First-principles data

formula & case & functional & Cr partial atomic charge (Hirshfeld) [e] & q_Hirshfeld(C2H4) [e] & least positive Hirshfeld partial charge among the CO ligands [e] & highest net charge on an individual carbonyl ligand from Hirshfeld population analysis [e] \\
\hline
gaseous Cr(C2H4)(CO)5 & name: pentacarbonyl(ethylene)chromium & ωB97X-D3(BJ) & 0.21 & 0.04 & -0.07 & -0.04 \\